According to r2SCAN, AlZnTa₂ [Amm2] has an avg. Bader vol. (Ta) of 17.8 Å3, an avg. Bader vol. (Zn) of 16.8 Å3 and an avg. Bader vol. (Al) of 12.5 Å3. According to r²SCAN+rVV10, ZrK₂S₃ [Cmcm] has a theoretical bandgap of 1.91 eV. According to r2SCAN, Zr₃Bi₄Ba₈O₂₄ [I4/mmm] has a volume per atom of 15.6 Å3/atom. According to r2SCAN, SnGaLa₆ [P4/mmm] has a B_0 of 42 GPa. At the r²SCAN shifted to the HSE06 gap level, europium hydride bromide [P4/nmm] shows a n_∞ of 2.05, an optical dielectric constant of 4.21, a refractive index at a wavelength of 589 nm of 2.16, a double refraction at long wavelengths of 0.031, a 589 nm birefringence of 0.052 and an absorption threshold for vertical transitions at α = 1 μm⁻¹ of 2.58 eV. According to r²SCAN shifted to the HSE06 gap, CdHgO₂ [R3̄m] has a theoretical absorption edge offset above E_g of 1.01 eV, an absorption threshold for vertical transitions at α = 10 μm⁻¹ of 3.99 eV, an absorption coefficient at 589 nm from direct transitions of 0.16 per μm and an ideal solar conversion efficiency of a 0.5 micron thick PV cell without phonon-assisted absorption of 8.6 %. At the r2SCAN level, Y₃CO₂ [Immm] shows an Y 4d electron count per atom (filled states) of 1.7, a centre of gravity of the occupied Y 4d states with respect to the Fermi energy of -3.89 eV, a C 2p electron count per atom (filled states) of 3.4, a centre of gravity of the occupied C 2p states with respect to the Fermi energy of -2.53 eV, an O 2p electron count per atom (filled states) of 4.9 and a centre of gravity of the occupied O 2p states with respect to the Fermi energy of -6.02 eV. According to r²SCAN+U, MnCr₂V₃P₆O₂₄ [P1] has a hole effective mass at 7° from [011] of 27 m0 and a valence-band hole effective mass at an angle of 9° to the reciprocal axis a* of 38 m0. According to r²SCAN+U, InMn₂BiO₆ [R3] has a C11 of 270 GPa, a C12 of 142 GPa, a C13 of 89.0 GPa, a C33 of 171 GPa, a C44 of 63.7 GPa and a C14 of 2.5 GPa. At the r²SCAN + spin-orbit coupling level, In₅LiCl₆ [C2/m] shows an E_g (r2SCAN+SOC) of 0.80 eV. At the r2SCAN level, AuPd₃Ba₂Ge₄ [P4̄m2] shows a Ge 4s electron count per atom (filled states) of 1.6, a centre of gravity of the occupied Ge 4s states with respect to the Fermi energy of -8.38 eV, a Ge 4p electron count per atom (filled states) of 3.0 and a centre of gravity of the occupied Ge 4p states with respect to the Fermi energy of -2.77 eV. At the r2SCAN level, InPt₄Y₂Si₃ [P4̄m2] shows a Drude plasma frequency of 4.95 eV, a √⟨v_F²⟩ of 5.91 ×10⁵ m/s, a λ × ρ_0 of 12.2 ×10⁻¹⁶ Ω m², a minimum unscreened plasma frequency of 4.42 eV, a maximum plasma frequency of 5.19 eV and a best-axis ρλ of 11.0 ×10⁻¹⁶ Ω m². According to r2SCAN, Pt₃RhB [Immm] has an interband part of Im ε(ω) at a photon energy of 0.5 eV of 139, an interband part of Im ε(ω) at a photon energy of 0.75 eV of 70, an interband part of Im ε(ω) at a photon energy of 1 eV of 40, an interband part of Im ε(ω) at a photon energy of 1.25 eV of 28, an interband part of Im ε(ω) at a photon energy of 1.5 eV of 22 and an interband part of Im ε(ω) at a photon energy of 2 eV of 14. At the r2SCAN level, Mg₄CaBa₅ [P4/mmm] shows an interband part of Im ε(ω) at a photon energy of 0.5 eV of 59, an interband part of Im ε(ω) at a photon energy of 0.75 eV of 37, an interband part of Im ε(ω) at a photon energy of 1 eV of 22, an interband part of Im ε(ω) at a photon energy of 1.25 eV of 12, an interband part of Im ε(ω) at a photon energy of 1.5 eV of 9.2 and an interband part of Im ε(ω) at a photon energy of 2 eV of 11. According to r²SCAN+rVV10, C22H12Cl2N2O [P-1] has a ⟨q_Bader⟩(C) of 0.14 e, a ⟨q_Bader⟩(H) of 0.10 e, a ⟨q_Bader⟩(O) of -1.18 e, a ⟨q_Bader⟩(N) of -1.33 e and a ⟨q_Bader⟩(Cl) of -0.25 e. At the r²SCAN+U shifted to the HSE06 gap level, V₄BaO₉ [P2/c] shows a n_∞ of 2.23, an optical dielectric constant of 4.96, a refractive index at a wavelength of 589 nm of 2.36, a double refraction at long wavelengths of 0.262, a 589 nm birefringence of 0.310 and an absorption threshold for vertical transitions at α = 1 μm⁻¹ of 2.60 eV.